Simulation summary

Task: estimate the DFT-r2SCAN result for MnNi14Ir (Amm2, #38).
Answer: manganese 3d density of states at the Fermi energy per eV per manganese atom 0.37, nickel 3d density of states at the Fermi energy per eV per nickel atom 1.04 and iridium 5d density of states at the Fermi energy per eV per iridium atom 0.81

Task: estimate the DFT-HSE06 result for Li2SrTiO4 (P3121).
Answer: calculated smallest direct band-gap energy Eg,dir 6.12 eV and calculated E_gap with SO coupling 5.92 eV